Computed values

When the Ce-Pd-In compound Ce₂PdIn₈ in P4/mmm is calculated with PBEsol+SOC, the density of states within about 0.4 eV of the Fermi level is 1.525 states/eV per atom, the largest spin moment on one atom is 0.460 μB and the largest orbital moment on one atom, in size is 0.346 μB.
When the Mn-Pd compound MnPd₇ in R3̄m is calculated with DFT-LDA, the density of states within about 0.4 eV of the Fermi level is 1.297 states/eV per atom and the largest spin moment on one atom is 3.807 μB.
When the Sc-Zr-Co compound ScZr₅Co₆ in Immm (non-spin-polarized) is calculated with DFT (r2SCAN), the density of states within about 0.4 eV of the Fermi level is 1.024 states/eV per atom.
When the Mn-Ru-Co-Ga compound MnRuCoGa in R3m is calculated with DFT (r2SCAN) (remark: doubtful), the density of states within about 0.4 eV of the Fermi level is 0.546 states/eV per atom and the largest spin moment on one atom is 3.372 μB.
We ran DFT-LDA on NOZr₄ in I4₁md (-2% axial strain in the [001] direction) (remark: doubtful: the average over energy may be far from the value at the Fermi level itself, and can even change the other way) and found that its density of states within about 0.4 eV of the Fermi level is 0.511 states/eV per atom.
We ran DFT (PBEsol) on the Ni-Co-Cu-Bi compound Ni₅CoCu₄Bi₂ in Cm and found that its density of states within about 0.4 eV of the Fermi level is 0.860 states/eV per atom, its spin polarisation near the Fermi level is -35.21 % and its largest spin moment on one atom is 1.655 μB.
When PtSe₃SnTe₃Zr in Cm ((100) in-plane biaxial strain of +0.8%) is calculated with r2SCAN+D3(BJ), the density of states within about 0.4 eV of the Fermi level is 0.186 states/eV per atom, the energy relative to the unstrained cell is 1.120 meV/atom and the mean in-plane stress, positive in tension is 0.874 GPa.
We ran vdW-DF2 on the Hf-Pd-Pt compound Hf₁₀PdPt in C2/m and found that its density of states within about 0.4 eV of the Fermi level is 1.250 states/eV per atom.
We ran DFT (PBEsol) on the Zr-Fe-Pt compound Zr₈Fe₃Pt in C222 (+1.2% shear, axes [001] and [010]) and found that its density of states within about 0.4 eV of the Fermi level is 1.141 states/eV per atom, its energy relative to the unstrained cell is 0.112 meV/atom and its shear stress is 0.160 GPa.
When the Mo-Cu-Ru-Ni compound MoCu₃RuNi₃ in Pmm2 is calculated with vdW-DF-cx, the density of states within about 0.4 eV of the Fermi level is 1.128 states/eV per atom.
We ran DFT (r2SCAN) on Ge5Si5C2 in Cm and found that its density of states within about 0.4 eV of the Fermi level is 0.109 states/eV per atom.
When C₁₂H₈N₂Te₄ in P1̄ is calculated with rVV10, the density of states within about 0.4 eV of the Fermi level is 0.104 states/eV per atom.